Simulation summary

Task: estimate the r²SCAN result for AuCu3-type Sn<sub>3</sub>Y.
Answer: cell volume per atom 25.9 Å^3/atom